First-principles data

Task: estimate the HSE06 + spin-orbit coupling result for hole carriers in Al2 Ge2 O7 [P2₁/c].
Answer: Seebeck coefficient at 900 K (doping 1e+18 per cm³) 856 μV/K, Seebeck coefficient at 900 K (doping 1e+19 per cm³) 657 μV/K, Seebeck coefficient at 900 K (doping 1e+20 per cm³) 459 μV/K and Seebeck coefficient at 900 K (doping 1e+21 per cm³) 261 μV/K